MnFe2Ni9 [P-3m1] (+3% biaxial strain in the (0001) plane, other dimensions held) was studied in GGA-PBE, where its electronic density of states near the Fermi level (within about 0.4 eV) equals 0.813 states/eV per atom, its spin polarization P close to the Fermi level equals -41.61 % and its maximum site-projected spin moment equals 3.256 μB.

LuNi$_2$B$_2$C [#139] was studied in DFT-LDA, where its electronic density of states near the Fermi level (within about 0.2 eV) equals 0.486 states/eV per atom.

Within rigid-ion Morse (force field), Sr2ZrSnO6 [I4/m] (-0.75% biaxial strain in the (100) plane) is found to have a total energy per atom referenced to zero strain of 1.541 meV/atom and an average in-plane normal stress (+ tensile, − compressive) of -2.426 GPa.

ordered Mg$_{0.75}$Zn$_{0.25}$O [#123] was studied in DFT-LDA, where its calculated min. direct gap equals 3.614 eV.

Pd$_3$Ag$_3$Sn$_2$ [#25] (+1% (001) biaxial strain) was studied in MACE-MPA-0 (machine-learned potential), where its total energy per atom referenced to zero strain equals 1.216 meV/atom and its average in-plane normal stress (+ tensile, − compressive) equals 1.071 GPa.

Within LAK, ordered GaAs$_{0.5}$Sb$_{0.5}$ [#115] (pressure: 3 GPa) is found to have an electronic density of states near the Fermi level (within about 0.2 eV) of 0.347 states/eV per atom.

Si8C7Ge [Pm] (+2.4% uniaxial strain along [001]) was studied in r2SCAN meta-GGA, where its a equals 5.522 Å, its b-axis length equals 3.128 Å, its lattice constant c equals 10.89 Å, its theoretical density equals 3.424 g/cc, its mean nearest-neighbor separation equals 1.922 Å and its shortest bond length from Ge to its first coordination sphere equals 2.198 Å.

IrNiCu$_2$ [#8] was studied in SevenNet-0 (machine-learned potential) (remark: without LO-TO splitting), where its ω$_{max}$(Γ) equals 240 cm⁻¹.

Within GGA-PBE, TiS [#187] (remark: doubtful) is found to have an electronic density of states near the Fermi level (within about 0.2 eV) of 0.202 states/eV per atom.

Within SevenNet-l3i5 (machine-learned potential), Au$_7$Cu$_3$ [#5] is found to have a K$_0$ of 134 GPa.

MnCoGeSi [P21] (+1% biaxial strain in the (001) plane) was studied in GGA-PBEsol, where its average volume per atom equals 11.8 Å³ per atom.

Sb2S3 [R-3m] (-1.2% biaxial strain in the (0001) plane) was studied in PET-OMat-S+D3(BJ) (machine-learned potential), where its total energy per atom referenced to zero strain equals 1.902 meV/atom and its average in-plane normal stress (+ tensile, − compressive) equals -1.054 GPa.

Within GGA-PBEsol, AuCr$_2$GaO$_4$ [#12] (-1% (001) biaxial strain) (remark: not the ground state) is found to have an average volume per atom of 11.4 Å³ per atom.

gamma-Nb$_5$Si$_3$ (pressure: 8 GPa) was studied in optB88-vdW, where its electronic density of states near the Fermi level (within about 0.4 eV) equals 0.684 states/eV per atom.

YPbPO [#123] was studied in GGA-PBE, where its enthalpy of formation equals -1.18 eV atom⁻¹.

Within PET-OMat-S (machine-learned potential), NaAgB$_2$Te$_4$ [#97] is found to have an enthalpy of formation of 0.08 eV atom⁻¹.

Within PET-OMat-S (machine-learned potential), Ru$_3$Ir [#164] (+1% (11$\bar{2}$0) biaxial strain) is found to have a total energy per atom referenced to zero strain of 5.392 meV/atom and an average in-plane normal stress (+ tensile, − compressive) of 6.103 GPa.

Within DFT-LDA, Ta$_2$Nb$_2$VN$_5$ [#44] (pressure: 6 GPa) is found to have a calculated band gap of 0.00 eV.

Within GGA-PBEsol, MgGeN$_2$ [#166] is found to have an electron effective mass m* of 0.40 m_0.

Within r2SCAN meta-GGA, BaSnS$_2$ [#14] is found to have an electron effective mass m* of 0.74 m_0.

Within MACE-MPA-0 (machine-learned potential), Fe2Pd [I4/mmm] is found to have a G$_H$ of 50.55 GPa, a Young's modulus (Voigt–Reuss–Hill average) of 135.7 GPa, a c$_{11}$ of 240.3 GPa, a c$_{12}$ of 51.56 GPa, a c$_{13}$ of 132.4 GPa and a c$_{33}$ of 183.2 GPa.

Sc$_3$AlO$_6$ [#146] was studied in r2SCAN meta-GGA (remark: doubtful), where its electron effective mass m* equals 2.40 m_0.

Within HSE06 hybrid DFT, CsAuO [Cmcm] is found to have a calculated band gap of 2.47 eV.

Ag [Im-3m] was studied in MACE-MPA-0 (machine-learned potential), where its c$_{11}$ equals 76.21 GPa, its c$_{12}$ equals 81.26 GPa and its c$_{44}$ equals 56.65 GPa.